First-principles data

LaFe2Si2 (I4/mmm), (001) surface | PET-MAD (on structures that it relaxed, not DFT) | dissociative adsorption barrier of gas-phase NH3 (MLIP, on MLIP-relaxed structures) 0.12 eV | NH3 dissociation barrier from the adsorbed state, with energies and relaxed structures from a machine-learned interatomic potential 0.97 eV
rhombohedral AlGaTl2O4 (R3, No. 146) | HSE06 | computed bandgap energy 3.45 eV
Tb5Al4C6H2 (R3m) | r2SCAN | volume 13.7 Å3/atom
rhombohedral PbCsBr3 (R-3, No. 148) | r2SCAN+rVV10 | D_calc 4.58 g/cm3 | energy relative to the most stable decomposition products 62 meV per atom | E_coh per atom 3.08 eV atom⁻¹ [experiment: PbCsBr3 (orthorhombic, Pnma): density = 4.87 g/cm³ (300 K)]
monoclinic Ca4SrO5 (C2/m, No. 12) | r2SCAN | formation enthalpy -3.15 eV atom⁻¹
cubic U3PbRb4O12 (Im-3m, No. 229) | r2SCAN | formation enthalpy -2.81 eV atom⁻¹
LuAlS3 (Pnma) | HSE06 | computed minimum vertical gap between the valence and conduction bands 3.80 eV
Sc2O2IBr (C2/m) | HSE06+D3 | computed bandgap energy 3.76 eV
tetragonal Th3N2S2F2 (I-4m2, No. 119) | vdW-DF3-opt2 | formation enthalpy -2.70 eV atom⁻¹
rhombohedral BeAg2Cl4 (R-3, No. 148) | r2SCAN | computed minimum vertical gap between the valence and conduction bands 3.30 eV
tetragonal LiCsH2 (P4/mmm, No. 123) | r2SCAN | D_calc 2.90 g/cm3 | E_coh per atom 1.92 eV atom⁻¹
monoclinic AlAcSi (C2/m, No. 12) | r2SCAN | D_calc 6.22 g/cm3 | energy relative to the most stable decomposition products 23 meV per atom | E_coh per atom 4.56 eV atom⁻¹ | density of states at the Fermi level 0.30 per eV per atom
(001) tetragonal Sc2CO surface (I4_1/amd, No. 141) | r2SCAN | surface energy per unit area 1.31 J m-2
layer of Pd3Zn on the (111) face of iridium (strain −0.3%, temperature 180 °C) | Our DFT code (PBE) | d-band centre position E_d -2.36 eV | lowest energy of exchange with the subsurface layer 0.58 eV | ν_C–O (on-top CO) 2056 cm^-1 | θ_CO 0.50 ML
Ti–Si(110) contact with 3 ML of MgS inserted at the interface | Our DFT code (r2SCAN) | electron Schottky barrier 0.920 eV
ErAl3C3 (P63/mmc) | r2SCAN | flatness of the equilibrium crystal shape 1 | weighted surface energy of the Wulff shape 2.22 J m-2 | equilibrium morphology sphericity 0.92
(10-14) alpha-AlNaO2 surface | r2SCAN | E_vac − E_VBM 5.40 eV
tetragonal Li5KO3 (P4/nmm, No. 129) | r2SCAN+rVV10 | D_calc 2.35 g/cm3 | energy relative to the most stable decomposition products 20 meV per atom | E_coh per atom 3.81 eV atom⁻¹
(001) tetragonal Ir2RbGe2 surface (I4/mmm, No. 139) | r2SCAN | surface energy per unit area 0.37 J m-2
(100) orthorhombic Ni2LaBaC4 surface (Amm2, No. 38), alternate slab termination, spin-restricted | r2SCAN | surface energy per unit area 1.15 J m-2
tetragonal CoCaSi (P4/nmm, No. 129) | PBE | volume 18.9 Å3/atom
fourfold-coordinated vacancy adjacent to Sc and Hf in Y2O3 at Δμ(O) = −4 eV | Our DFT code (r2SCAN, Freysoldt) | trap depth E_t for the first electron 2.40 eV | lattice relaxation energy for the first electron 1.02 eV | defect correlation energy U 0.747 eV | E_binding -0.208 eV
fourfold-coordinated vacancy in polar HfO2 at Δμ(O) = −2 eV | VASP (PBEsol, Makov-Payne) | trap depth E_t for the first electron 1.94 eV | vertical excitation energy of the first trapped electron to the conduction band edge 3.09 eV | defect correlation energy U 0.190 eV | E_binding 0.000 eV
CaLa3AlSi5 (Amm2) | r2SCAN | formation enthalpy -0.71 eV atom⁻¹